Computed values

Within r²SCAN, monoclinic Mg5Sn2 (C2/c, No. 15) is found to have a lattice constant a of 9.644 Å, a lattice constant b of 14.06 Å and a lattice constant c of 6.269 Å.
Within r²SCAN, rhombohedral SrCaLa2In4 (R-3m, No. 166) is found to have a lattice constant a of 5.591 Å and a lattice constant c of 27.46 Å.
Ru7Ni3 (P-6m2) was studied in r²SCAN, where its lattice constant a equals 2.673 Å and its lattice constant c equals 20.68 Å.
Within r²SCAN, Ta substituting for Ti in HfW2TiSi4 (Pm) (1 in 4) is found to have a lattice constant a of 4.880 Å, a lattice constant b of 4.027 Å, a lattice constant c of 6.118 Å, a mean distance from the doped site to its 7 nearest neighbours of 2.702 Å and a change in volume per atom of 0.071 %.
Within HSE06, trigonal MgCd3Zn2S6 (P31m, No. 157) is found to have a lattice constant a of 6.973 Å, a lattice constant c of 6.593 Å, a density of 4.095 g/cm³, a mean distance to the nearest neighbour of 2.418 Å and a shortest distance between two atoms of 2.351 Å.
cubic ZrNiCuZn (F-43m, No. 216) was studied in r²SCAN, where its lattice constant a equals 6.111 Å.
Within r²SCAN, triclinic In5AlP4Sb2 (P1, No. 1) is found to have a lattice constant a of 4.284 Å, a lattice constant b of 7.409 Å and a lattice constant c of 11.33 Å.
Within r²SCAN, a substitutional Sb impurity at the Sn site (site 1 of 2) in tetragonal Pd12AgSn3 (P4/mmm, No. 123) (1 in every 6 substituted) is found to have a lattice constant a of 4.002 Å, a lattice constant c of 15.90 Å, a mean distance from the doped site to its 12 nearest neighbours of 2.829 Å and a change in volume per atom of 0.159 %.
Within HSE06, a substitutional Mo impurity at the Si site in β-Y2Si2O7 (C2/m, No. 12) (1 in every 6 substituted) is found to have a lattice constant a of 6.826 Å, a lattice constant b of 9.075 Å, a lattice constant c of 4.854 Å, a mean distance from the doped site to its 4 nearest neighbours of 1.896 Å and a change in volume per atom of 2.875 %.
Within r²SCAN, tetragonal BeCu2Cl4 (I-42m, No. 121) is found to have a lattice constant a of 5.377 Å and a lattice constant c of 9.712 Å.
A substitutional Si impurity at the C site (site 1 of 2) in trigonal Mo2C (P-31m, No. 162) (1 in every 9 substituted) was studied in r²SCAN, where its lattice constant a equals 5.349 Å, its lattice constant c equals 4.669 Å, its mean distance from the doped site to its 6 nearest neighbours equals 2.436 Å and its change in volume per atom equals 3.342 %.
A substitutional Se impurity at the S site in hexagonal Zn3STe2 (P63mc, No. 186) (1 in every 8 substituted) was studied in r²SCAN, where its lattice constant a equals 4.165 Å, its lattice constant c equals 20.49 Å, its mean distance from the doped site to its 4 nearest neighbours equals 2.529 Å and its change in volume per atom equals 0.540 %.
A thin film exposing the (110) face of BaPdGa (≈10-Å-thick layer, indices in the ordered crystal's lattice basis) was studied in PBEsol, where its lattice constant a equals 6.817 Å, its lattice constant b equals 9.640 Å, its mean distance to the nearest neighbour equals 2.653 Å and its height between the outermost atoms equals 8.801 Å.
Within HSE06, P substituting for O in ilmenite-type MgGeO3 (R-3) (1 in 24) is found to have a lattice constant a of 5.016 Å, a lattice constant c of 14.00 Å, a mean distance from the doped site to its 4 nearest neighbours of 2.297 Å and a change in volume per atom of 4.711 %.
Within r²SCAN, a 2D slab of GeS is found to have a lattice constant a of 3.456 Å and a height between the outermost atoms of 1.339 Å.
tetragonal Mg3TaIr4 (P4/mmm, No. 123) was studied in PBEsol, where its lattice constant a equals 4.378 Å and its lattice constant c equals 6.209 Å.